{"compound": "(111) face of aluminum with one silicon atom incorporated substitutionally in its first atomic layer", "method": "rev-vdW-DF2", "remark": "this method missed its lab check on pure metals", "E_sub (Si replacing Al, solid Si and Al as references) [eV]": 0.39, "seg. energy (ref. like site at depth 4.7 Å, negative favors this site) [eV]": -0.07}